Simulation summary

Crystal & Symmetry & Case & Method & Total energy minus that of the I$\bar{4}$ configuration in which 100% of pairs are unlike [meV atom⁻¹] \\
\hline
GaKSiS$_{4}$ & I$\bar{4}$ & I$\bar{4}$ atomic arrangement with 33% mixed pairs & PBEsol & 58.17 \\